TiNi2Al (space group Fm-3m, cubic) / PBE / length of lattice vector a: 5.898 Å / mass density: 6.223 g/cm³ / avg. NN distance rNN: 2.554 Å / closest atom–atom distance: 2.554 Å; vs experiment: a = 5.872 Å (Cu2MnAl type), density 6.38 g/cm³ (DO3)
Ge4STe2Se (space group Pm, monoclinic) / rVV10 / mass density: 5.031 g/cm³ / avg. NN distance rNN: 2.609 Å / length of lattice vector a: 4.613 Å / b lattice parameter: 4.061 Å / unit-cell parameter c: 11.57 Å / conventional unit cell angle β: 90.73 degrees
fluorite-type Al2Cu (space group Fm-3m, cubic), (110) face, film 8.2 angstroms in thickness / PBE / avg. NN distance rNN: 2.504 Å / film thickness (nucleus to nucleus): 6.162 Å / closest atom–atom distance: 2.500 Å
rock-salt PbSe, (110) face, film 6.5 angstroms in thickness / PBEsol / E_surf: 0.60 J m-2